{"formula": "rhombohedral CsS3F", "sg": "R3m, No. 160", "xc": "PBEsol", "density [g/cm³]": 2.383, "mean distance to the nearest neighbour [Å]": 2.437, "lattice constant a [Å]": 6.199, "lattice constant c [Å]": 15.58, "mean distance from the F site to its 3 nearest neighbours [Å]": 2.352}